DFT results

Compound; Symmetry; Method; Result
intermetallic HfZnGa; P6₃/mmc; r2SCAN; maximum ρλ over the transport axes 24.4 ×10⁻¹⁶ Ω m²
lanthanum ruthenium germanide (LaRuGe₂); Pnma; r2SCAN; maximum ρλ over the transport axes 60.6 ×10⁻¹⁶ Ω m²
intermetallic MgRh₂Zn₃; P2₁/m; r2SCAN; maximum ρλ over the transport axes 22.0 ×10⁻¹⁶ Ω m²
intermetallic Sr₅LaZn₆; Cmmm; r2SCAN; maximum ρλ over the transport axes 28.5 ×10⁻¹⁶ Ω m²
strontium lanthanum selenide (SrLa₄Se₅); I4/mmm; r2SCAN+rVV10; maximum ρλ over the transport axes 29.8 ×10⁻¹⁶ Ω m²
manganese ruthenium antimonide (MnRuSb₆); C2/m; r2SCAN+rVV10; "maximum ρλ over the transport axes 396 ×10⁻¹⁶ Ω m²; spin polarization P of the electric current -8 %"
intermetallic CaAuGaAl; Amm2; r2SCAN; maximum ρλ over the transport axes 32.9 ×10⁻¹⁶ Ω m²
intermetallic Ca₂Ir₂Zn₃Sn; Cm; r2SCAN; maximum ρλ over the transport axes 58.5 ×10⁻¹⁶ Ω m²